formula & symmetry & system & functional & d$_{NN}$(N–S) at q = +1 [Å] & d$_{NN}$(N–S) at q = 0 [Å] & d$_{NN}$(N–S) at q = -1 [Å] \\
\hline
cubic Zn$_{4}$SeS$_{3}$ & P$\bar{4}$3m, no. 215 & N$_{i}$, alloy with an ordered atomic arrangement & HSE & 1.56 & 1.65 & 1.66 \\